Compound; Symmetry; Method; Result
Li2CaSiS4; I-42m; r²SCAN shifted to the HSE06 gap; "refractive index at long wavelengths 2.14; electronic permittivity 4.59; refractive index at 589 nm 2.21; birefringence at long wavelengths 0.011; birefringence at 589 nm 0.013; Abbe number 23"
RbBa2P5O15; Pc; r2SCAN; "nearest neighbours (P–O) 1.48 Å; nearest neighbours (Ba–O) 2.64 Å; nearest neighbours (Rb–O) 2.82 Å"
MgCoGa4; Pmma; r2SCAN; "mean Bader charge (Mg) 1.59 e; mean Bader charge (Co) -0.83 e; mean Bader charge (Ga) -0.19 e"
BaBiO(AsO4); P-1; r2SCAN; "electron mass (at 23° from b) 0.60 m_e; electron mass (at 21° from a) 0.79 m_e; electron mass (at 21° from the normal to the ab plane) 3.9 m_e"